Calculated properties

Compound & Space group & System & Theory & Result \\
\hline
TlBiCu2O4 & #44 & element: Cu & r2SCAN+U+V & average U value from linear response theory with r²SCAN 7.25 eV; mean linear-response V (metal–ligand, r2SCAN) 0.86 eV \\
Sr2Mn2SbAs3 & #31 & - & r2SCAN+rVV10 & mean atomic volume 24.1 A^3/atom \\